First-principles data

compound  space group  case  theory  minimum O-Cu distance [Å]
Cu  Fm-3m  Mo_Cu + O_i defect complex, 108-site supercell, pair separation 1.90 Å, 3 common host neighbors, O coordinated by 3 Cu  r2SCAN meta-GGA  1.87